* Ni6Sc2Si [No. 164], (0001) face, 10.6 Å thick layer: r²SCAN average nearest-neighbor distance ⟨d_NN⟩ 2.348 Å, slab thickness between the outermost nuclei 8.655 Å, closest atom–atom distance 2.253 Å
* ordered Fe2Ga0.5Al2.5 [No. 123], (110) face, 6.2 Å thick layer: PBEsol average nearest-neighbor distance ⟨d_NN⟩ 2.456 Å, slab thickness between the outermost nuclei 5.016 Å, closest atom–atom distance 2.382 Å
* Al2InP3 [No. 9], (010) face, 11.9 Å thick layer: HSE06 average nearest-neighbor distance ⟨d_NN⟩ 2.374 Å, slab thickness between the outermost nuclei 10.26 Å, closest atom–atom distance 2.306 Å
* InZnBa2 [No. 225], (110) face, 11.6 Å thick layer: r²SCAN average nearest-neighbor distance ⟨d_NN⟩ 3.431 Å, slab thickness between the outermost nuclei 9.074 Å, closest atom–atom distance 3.385 Å
* SnAg4Se5, (001)-oriented film, thickness ~8 Å, Pb replacing the outermost Sn atoms: PBEsol average nearest-neighbor distance ⟨d_NN⟩ 2.674 Å, height difference Δz between the highest and lowest atoms 5.806 Å, nearest-neighbour separation between a substitutional atom and the host film 2.903 Å
* W6Ta [No. 139], (001) face, 11.1 Å thick layer: r²SCAN average nearest-neighbor distance ⟨d_NN⟩ 2.701 Å, slab thickness between the outermost nuclei 9.268 Å, closest atom–atom distance 2.650 Å
* InSe, (001) film, about 9 Å thick, with Pb for the outermost In: PBEsol average nearest-neighbor distance ⟨d_NN⟩ 2.840 Å, height difference Δz between the highest and lowest atoms 6.047 Å, nearest-neighbour separation between a substitutional atom and the host film 2.916 Å
* Mn3Nb2Ti [No. 123], (110) face, 8.5 Å thick layer: PBEsol average nearest-neighbor distance ⟨d_NN⟩ 2.527 Å, slab thickness between the outermost nuclei 6.505 Å, closest atom–atom distance 2.473 Å
* IrRu [No. 51], (001) face, 14.1 Å thick layer: r²SCAN average nearest-neighbor distance ⟨d_NN⟩ 2.637 Å, slab thickness between the outermost nuclei 12.28 Å, closest atom–atom distance 2.602 Å
* PdFr2Br6 [No. 225], (111) face, 6.2 Å thick layer: HSE06 average nearest-neighbor distance ⟨d_NN⟩ 2.773 Å, slab thickness between the outermost nuclei 2.872 Å, closest atom–atom distance 2.477 Å
* PdAuCu3 [C2/c], (001) surface, 8.7 Å film: r²SCAN average nearest-neighbor distance ⟨d_NN⟩ 2.581 Å, slab thickness between the outermost nuclei 6.671 Å, closest atom–atom distance 2.522 Å
* Ni3CoRu2 [No. 156], (11-20) face, 7.8 Å thick layer: PBEsol average nearest-neighbor distance ⟨d_NN⟩ 2.392 Å, slab thickness between the outermost nuclei 6.559 Å, closest atom–atom distance 2.308 Å
* MgIrZn2 [I4/mmm], (100) surface, 5.7 Å film: r²SCAN average nearest-neighbor distance ⟨d_NN⟩ 2.650 Å, slab thickness between the outermost nuclei 3.899 Å, closest atom–atom distance 2.613 Å
* MgPd2As [Pnma], (001) surface, 5.6 Å film: r²SCAN average nearest-neighbor distance ⟨d_NN⟩ 2.526 Å, slab thickness between the outermost nuclei 4.348 Å, closest atom–atom distance 2.416 Å
* BiScCa2O6 [No. 14], (010) face, 8.6 Å thick layer: HSE06 average nearest-neighbor distance ⟨d_NN⟩ 2.070 Å, slab thickness between the outermost nuclei 7.677 Å, closest atom–atom distance 1.888 Å
* Ni3CaSb2 [No. 12], (100) face, 14.2 Å thick layer: r²SCAN average nearest-neighbor distance ⟨d_NN⟩ 2.526 Å, slab thickness between the outermost nuclei 13.27 Å, closest atom–atom distance 2.345 Å